Calculated properties

| Crystal | Symmetry | System | Theory | Result |
|---|---|---|---|---|
| La2Cu2P3 | P-1 | C substituting for P (8-fold site), 1 in 12 | r2SCAN+SOC | density of electronic states g(E) within roughly 0.4 eV on either side of the Fermi level 0.294 states/eV per atom |
| CsCl-type iron monoaluminide | - | Sb on the Al site, 1 in 16 | GGA-PBEsol | density of electronic states g(E) within roughly 0.4 eV on either side of the Fermi level 1.133 states/eV per atom; spin polarisation near the Fermi level -48.96 %; net spin magnetization integrated over the cell 8.59 μ_B; largest atomic spin magnetic moment 0.742 μ_B |
| ZnGa2S4 (zinc thiogallate) | Cm | - | r2SCAN+D3(BJ) | density of electronic states g(E) within roughly 0.4 eV on either side of the Fermi level 0.085 states/eV per atom |
| Ag3Al5 | P1 | - | r2SCAN+D4+SOC | density of electronic states g(E) within roughly 0.4 eV on either side of the Fermi level 0.263 states/eV per atom |